Calculated properties

PBE+D3(BJ) run on Zr2Sn3Se10 (C2/m, no. 12) finished: enthalpy of formation = -0.70 eV/atom
PET-OMat-S (machine-learned potential) run on ordered W0.5Mo0.5Se2 (Pmma, no. 51), free-standing 2D crystal, 1 layer (remark: doubtful: it includes the strain energy of another functional's geometry) finished: enthalpy of formation = -0.61 eV/atom
DFT (r2SCAN) run on YSc3Al2N6 (Pm, no. 6) finished: enthalpy of formation = -1.76 eV/atom
PBE+D3(BJ) run on BiSbSTe2 (R3m, no. 160) finished: enthalpy of formation = -0.21 eV/atom
DFT (LDA) run on galena (PbS) (Fm-3m) finished: enthalpy of formation = -0.62 eV/atom [measured: formation enthalpy -100.4 kJ/mol (298 K)]
PET-OMat-S (machine-learned potential) run on CoOs5 (R32, no. 155) finished: enthalpy of formation = 0.05 eV/atom
DFT (r2SCAN) run on Ag2O3 (Fdd2, no. 43) finished: enthalpy of formation = -0.05 eV/atom [measured: formation enthalpy 33.9 kJ/mol, or 0.0703 eV/atom (298 K)]
PW91 run on cubic SrF2 (Fm-3m) finished: enthalpy of formation = -4.18 eV/atom [measured: formation enthalpy -1216.3 kJ/mol (298 K)]
PET-OMat-S (machine-learned potential) run on CoPdPtNi (Pm) finished: enthalpy of formation = -0.04 eV/atom
optB86b-vdW run on ordered Hf0.8Zr0.2N (I4/mmm, no. 139) finished: enthalpy of formation = -1.98 eV/atom
PET-OMAD-S (machine-learned potential) run on InGa2AlAs2N2 (Cm) finished: enthalpy of formation = -0.25 eV/atom
DFT-PBEsol run on AlBSbAs (Pm, no. 6) finished: enthalpy of formation = 0.20 eV/atom
TPSS run on In6WO12 (R-3) (remark: doubtful: it includes the strain energy of another functional's geometry) finished: enthalpy of formation = -1.72 eV/atom
PET-MAD-S 1.6 (machine-learned potential) run on ordered InP0.6As0.4 (R3m, no. 160) finished: enthalpy of formation = -0.37 eV/atom
DFT-PBE run on LiCo3Fe3Ge4 (R3m, no. 160) finished: enthalpy of formation = -0.19 eV/atom
PET-OMat-S (machine-learned potential) run on CdZnCl4, sheet finished: enthalpy of formation = -1.27 eV/atom
DFT (LDA) run on ordered NbTe1.5S0.5, free-standing 2D crystal (remark: doubtful: it includes the strain energy of another functional's geometry) finished: enthalpy of formation = -0.55 eV/atom
DFT-PBEsol run on LuScNi2Sb2 (R3m) finished: enthalpy of formation = -0.92 eV/atom
DFT-PBEsol run on Li9Bi2Sb (Immm, no. 71) finished: enthalpy of formation = -0.60 eV/atom
rev-vdW-DF2 run on KSbSe2 (P2/c, no. 13) (remark: doubtful: it includes the strain energy of another functional's geometry) finished: enthalpy of formation = -0.68 eV/atom
DFT-PBE run on Ba3B6Sn2O16 (P-1) (remark: doubtful: it includes the strain energy of another functional's geometry) finished: enthalpy of formation = -2.39 eV/atom
DFT (LDA) run on W14TaMo (I-42m, no. 121) finished: enthalpy of formation = 0.07 eV/atom
RPBE run on GaScAl2O6 (P21/c) (remark: doubtful: it includes the strain energy of another functional's geometry) finished: enthalpy of formation = -2.47 eV/atom
DFT-PBEsol run on ZrSn2Se5S, sheet finished: enthalpy of formation = -0.65 eV/atom
PBE+D3(BJ) run on Hf2ZrNb2S10 (Cm), sheet, 1 layer finished: enthalpy of formation = -1.34 eV/atom
rSCAN run on HfSnS4 (C2/m, no. 12), free-standing 2D crystal, 1 layer (remark: doubtful: it includes the strain energy of another functional's geometry) finished: enthalpy of formation = -1.11 eV/atom
r²SCAN+rVV10 run on TiOBr (Pmmn, no. 59), free-standing 2D crystal, 1 layer finished: enthalpy of formation = -2.45 eV/atom
r²SCAN+D3(BJ) run on δ-GaSe, free-standing 2D crystal, 1 layer (remark: doubtful: it includes the strain energy of another functional's geometry) finished: enthalpy of formation = -0.63 eV/atom
DFT (r2SCAN) run on PbCdSe2 (Pmn21, no. 31) (remark: doubtful: it includes the strain energy of another functional's geometry) finished: enthalpy of formation = -0.62 eV/atom
PET-MAD-S 1.6 (machine-learned potential) run on Ti3SeS2 (Cm, no. 8) finished: enthalpy of formation = -1.54 eV/atom
DFT (LDA) run on 4H(b)-TaSe2 (remark: doubtful: it includes the strain energy of another functional's geometry) finished: enthalpy of formation = -0.83 eV/atom
AM05 run on Ga3AsP2 (Cc, no. 9) (remark: doubtful: it includes the strain energy of another functional's geometry) finished: enthalpy of formation = -0.38 eV/atom